Computed values

We ran DFT (r2SCAN) on Na₂PtS₂ (space group Cmc2₁) (remark: signs depend on the cell's orientation) and found that its linear electro-optic coefficient r51 is -2.82 pm/V, its linear electro-optic coefficient r33 is 1.74 pm/V, its linear electro-optic coefficient r23 is -1.63 pm/V, its linear electro-optic coefficient r13 is -1.22 pm/V and its linear electro-optic coefficient r42 is -0.11 pm/V.
When corundum-type Co₄Nb₂O₉ (600 K) is calculated with r2SCAN+U, the wavenumber below which modes carry 50% of the heat in a polycrystal with 100 nm grains is 72 cm⁻¹ and the wavenumber below which modes carry 90% of the heat in a polycrystal with 100 nm grains is 204 cm⁻¹.